Computed values

Formula; Case; Theory; Remark; Result
amorphous Si3N4 with 4.3 NH2 and 4.3 NH per nm²; reaction N-H* + Mo(NtBu)2(NMe2)2 → N-Mo(NtBu)(NHtBu)(NMe2)2* (Mo(NtBu)2(NMe2)2 = bis(tert-butylimido)bis(dimethylamido)molybdenum), 2.33 nm² cell, gas at 10 Pa; transition-state theory on rev-vdW-DF2//r2SCAN+rVV10; "this method missed its lab check on sticking probabilities; a lower path may exist; its edge-sharing tetrahedra may be unusually reactive; one patch of a glass that a learned potential made; the slab has a lower form; with estimated vibrations"; common logarithm of the forward reaction rate coefficient (per second, from the adsorbed state) at 250 °C -3.4
amorphous SiO2 with 4.1 OH per nm²; "reaction O-[C4H12NSi]* + RuCp2 → O-Ru(C5H5)* + [C4H12NSi]C5H5 (RuCp2 = bis(cyclopentadienyl)ruthenium) at a full inhibitor layer of bis(dimethylamino)dimethylsilane (bound by SiMe2(NMe2)2 + H* → SiC4H12N* + C2H7N; 2.1 per nm²), less one molecule per cell,, 1.45 nm² cell, gas at 10 Pa"; transition-state theory on HSE06-D3(BJ)//r2SCAN+rVV10; "not checked against measurements; a higher saddle may lie on the way; from a constrained structure, not a true saddle; one patch of a glass that a learned potential made; the reference layer relaxed to a lower form; the slab has a lower form; with estimated vibrations"; common logarithm of the forward reaction rate coefficient (per second, from the adsorbed state) at 250 °C -26.7
amorphous HfO₂ surface with an OH density of 6.7 nm⁻²; "reaction O-H* + HfCp(OMe)3 → O-Hf(C5H5)(OMe)2* + MeOH (HfCp(OMe)3 = (cyclopentadienyl)trimethoxohafnium) at a full inhibitor layer of bis(dimethylamino)dimethylsilane (bound by SiMe2(NMe2)2 + H* → SiC4H12N* + C2H7N; 1.7 per nm²), 1.19 nm² cell, gas at 10 Pa"; transition-state theory on rev-vdW-DF2//r2SCAN+rVV10; "not checked against measurements; from a constrained structure, not a true saddle; includes a rearrangement of the surface; one patch of a glass that a learned potential made; the top may be a constrained point on the way into the layer; with estimated vibrations"; common logarithm of the forward reaction rate coefficient (per second, from the adsorbed state) at 250 °C -1.7
amorphous Ta₂O₅ surface with an OH density of 4.7 nm⁻²; reaction O-H* + Ru(C6H6)(chd) → O-Ru(chd)(C6H6·H)* (Ru(C6H6)(chd) = (benzene)(1,3-cyclohexadiene)ruthenium), 1.27 nm² cell, gas at 10 Pa; transition-state theory on optB88-vdW//r2SCAN+rVV10; "r2SCAN+rVV10 missed its lab check on sticking probabilities; a lower path may exist; one patch of a glass that a learned potential made; the slab has a lower form; with estimated vibrations"; common logarithm of the forward reaction rate coefficient (per second, from the adsorbed state) at 250 °C 0.2
amorphous TiO₂ surface with an OH density of 4.1 nm⁻²; reaction Hf(OiPr)4 → Hf(OiPr)3* + OiPr* (Hf(OiPr)4 = tetraisopropoxohafnium), 1.46 nm² cell, gas at 10 Pa; transition-state theory on optB88-vdW//r2SCAN+rVV10; "r2SCAN+rVV10 missed its lab check on sticking probabilities; a lower path may exist; one patch of a glass that a learned potential made"; common logarithm of the forward reaction rate coefficient (per second, from the adsorbed state) at 250 °C 7.2
pristine Ru(0001); "reaction [C4H9S]* + MoO2Cl2 → Cl* + [C4H9S]MoO2Cl* at a full inhibitor layer of butanethiol (bound by BuSH → C4H9S* + ½ H2; 5.7 per nm²), 1.57 nm² cell, gas at 10 Pa"; transition-state theory on optB88-vdW//r2SCAN+rVV10; "not checked against measurements; from a constrained structure, not a true saddle; the top may be a constrained point on the way into the layer; with estimated vibrations"; common logarithm of the forward reaction rate coefficient (per second, from the adsorbed state) at 400 °C -8.2
pristine Mo(110); reaction Mo(PhEt)2 → Mo(PhEt)* + PhEt* (Mo(PhEt)2 = bis(ethylbenzene)molybdenum), 1.12 nm² cell, gas at 10 Pa; transition-state theory on optB88-vdW//r2SCAN+rVV10; "r2SCAN+rVV10 missed its lab check on sticking probabilities; a higher saddle may lie on the way; crowded by its periodic images; the adsorbed molecule has a nearly broken bond; the saddle may be that of another motion; with estimated vibrations"; common logarithm of the forward reaction rate coefficient (per second, from the adsorbed state) at 250 °C 10.9
pristine Cu(111); "reaction Ru(dmbd)(CO)3 → Ru(CO)3* + dmbd* (Ru(dmbd)(CO)3 = tricarbonyl(2,3-dimethylbutadiene)ruthenium) at a full inhibitor layer of pyridine (bound by pyridine → C5H4N* + ½ H2; 4.7 per nm²), 1.48 nm² cell, gas at 10 Pa"; transition-state theory on optB88-vdW//r2SCAN+rVV10; "not checked against measurements; a surface atom is drawn up, over an unknown barrier; from a constrained structure, not a true saddle; with estimated vibrations"; common logarithm of the forward reaction rate coefficient (per second, from the adsorbed state) at 250 °C -21.5
amorphous Al₂O₃ surface with an OH density of 7.2 nm⁻²; reaction SiMe2(C2H4CF3)(NMe2) → SiMe2(C2H4CF3)* + NMe2* (SiMe2(C2H4CF3)(NMe2) = (dimethylamino)dimethyl(3,3,3-trifluoropropyl)silane), 1.11 nm² cell, gas at 10 Pa; transition-state theory on ωB97M-V//r2SCAN+rVV10; "r2SCAN+rVV10 missed its lab check on sticking probabilities; crowded by its periodic images; one patch of a glass that a learned potential made; other bonds change too; the slab has a lower form; with estimated vibrations"; common logarithm of the forward reaction rate coefficient (per second, from the adsorbed state) at 250 °C -3.8
pristine W(110); "reaction Hf(NMe2)4 → Hf(NMe2)3* + NMe2* (Hf(NMe2)4 = tetrakis(dimethylamido)hafnium) at a full inhibitor layer of acetylacetone (enol) (bound by Hacac → C5H7O2* + ½ H2; 2.7 per nm²), 1.48 nm² cell, gas at 10 Pa"; transition-state theory on rev-vdW-DF2//r2SCAN+rVV10; "not checked against measurements; an unconfirmed saddle; the inhibitors move aside, over an unknown barrier; with estimated vibrations"; common logarithm of the forward reaction rate coefficient (per second, from the adsorbed state) at 250 °C -11.3
clean (100) surface of TiN; reaction Ru(dmbd)(CO)3 → Ru(dmbd)(CO)2* + CO* (Ru(dmbd)(CO)3 = tricarbonyl(2,3-dimethylbutadiene)ruthenium), 1.16 nm² cell, gas at 10 Pa; transition-state theory on optB88-vdW//r2SCAN+rVV10; "r2SCAN+rVV10 missed its lab check on sticking probabilities; with estimated vibrations"; common logarithm of the forward reaction rate coefficient (per second, from the adsorbed state) at 250 °C 7.3